DFT (r2SCAN) predicts that the (10-10) Y6MnSn2 surface (space group P-62m) (20.9 Å thick film) (remark: doubtful) has a surface energy of 1.09 J/m².

r2SCAN+rVV10 predicts that a neutral Te-on-Mo antisite (TeMo) (site 1 of 3) in TaMo3Se6Te2 (space group Cm) (24-atom host supercell, chemical potentials taken from the elemental phases) has a defect formation energy of 4.15 eV.

r2SCAN+D3(BJ)-ATM gives HfTi4S4Se6 (space group P3m1) a density of states within about 0.4 eV of the Fermi level of 0.288 states/eV per atom.

MVS predicts that a neutral Sc vacancy defect (VSc) (site 5 of 6) in YSc6InN8 (space group R3m) (48-atom supercell) (remark: doubtful: the moment doesn't fit the electron count, so bands are partly filled on this k-mesh) has a computed widest gap near the Fermi level of 0.682 eV and a computed gap between filled and empty levels of 0.000 eV.

DFT-PBEsol gives the (101) PtCu6 surface (space group I4/mmm) (8.0 Å thick film) a density of states within about 0.2 eV of the Fermi level of 0.414 states/eV per atom.

DFT (r2SCAN) gives neutral interstitial Ge (Ge_{i}) in LaCoIrGe2 (space group I-4m2) (25-atom supercell) a largest shift of a host atom of 1.408 Å.

DFT-PBEsol gives Ga incorporated on the Sb sublattice (GaSb) in Sr2Sb (space group I4/mmm) (1 in every 10 substituted) (remark: doubtful: the moment doesn't fit the electron count, so bands are partly filled on this k-mesh) a net spin moment of the cell of 1 μB and a largest spin moment on one atom of 0.027 μB.

r2SCAN+D3(BJ) gives a neutral Al vacancy defect (VAl) in AlSbSe4 (space group C2/m) (36-atom supercell) a mean outward shift of the defect site's first shell of neighbours of -0.198 Å and a largest shift of a host atom of 0.618 Å.